Computed values

[r²SCAN] SnPdBa2 (P21/m): net magnetic moment μ = 0.0 Bohr magnetons per atom
[r²SCAN] SnCd2Ni3 (P6/mmm): V/N = 17 Å³ per atom
[r2SCAN+rVV10] B9C2N9 (P1): E_form = -1.2 eV/atom
[r²SCAN] SrAs2O6 (P-31m): density = 4.93 g cm⁻³, energy relative to the most stable decomposition products = -93 meV/atom, crystal binding energy relative to isolated atoms = 4.66 eV/atom
[r2SCAN+U+rVV10] Ca4Ni3O12 (P-1): E_form = -1.7 eV/atom
[r²SCAN] Mo3As (P4/nmm): density = 9.54 g cm⁻³, energy relative to the most stable decomposition products = 141 meV/atom, crystal binding energy relative to isolated atoms = 4.98 eV/atom, density of states at the Fermi energy = 0.59 per eV per atom
[r2SCAN0] Pd8BrF15 (R3): net magnetic moment μ = 0.0 Bohr magnetons per atom
[the study of adsorption in HSE06 (starting from r2SCAN's structures)] AgCuZnSiS4 (Pc), (010) surface: ΔE_ads(CO) at the HSE06 level = -0.45 eV
[r2SCAN, against HSE06's band edges] Al2GaZn2Cd2Cu3Te8Se2 (C2), H at an interstitial site: donor level below the CBM = 0.71 eV, defect acceptor level above the valence band edge = 0.75 eV, distance of the deepest charge transition level from the closer band edge = 0.71 eV, ΔE_form(H_i, q = +1) at the VBM = 1.21 eV
[the study of a defect in DD-RSH-CAM (with r2SCAN+rVV10's lattice and size correction)] ilmenite-type MgSnO3 (R-3), interstitial H: interstitial H donor level below the CBM (DD-RSH-CAM) = 0.52 eV, defect acceptor ionization energy EA − EV from DD-RSH-CAM = 5.72 eV, deepest defect level from the nearest band edge (DD-RSH-CAM) = 0.52 eV, ΔE_form(H_i, q = +1, EF = E_VBM) from DD-RSH-CAM with a H2(g) reservoir = -3.33 eV
[r²SCAN] Au3Pt2 (R-3m): density = 19.69 g cm⁻³, energy relative to the most stable decomposition products = 25 meV/atom, density of states at the Fermi energy = 0.66 per eV per atom
[HSE06] AlZnCd2MgLiS6 (P1): calculated minimum direct energy gap = 3.39 eV
[r²SCAN] Sc3Ba4O8 (001) surface (I4/mmm): surface formation energy = 0.6 J/m²
[r2SCAN+rVV10] scandium tellurate (P321): energy separation to the next conduction band at the CBM = 0.37 eV, smallest energy separation to the next band among states near the valence band maximum = 0.00 eV, mh* along the lightest direction = 9.84 m0, mh* along the heaviest direction = 11.73 m0, splitting between the spin-up and spin-down valence band maxima = 0.00 eV, splitting between the top two valence bands at the VBM = 0.14 eV
[r²SCAN] ZrAgCd (Pnma): largest atomic magnetic moment = 0.48 Bohr magnetons, spontaneous magnetization = 0.00 T, unsigned degree of spin polarisation at EF = 0.00 %, FM stabilisation energy against the most favourable competing order = -9.8 meV per magnetic atom
[r²SCAN] Mg2BaAsN (Cmcm): shear modulus μ = 44 GPa, elastic modulus (E) = 106 GPa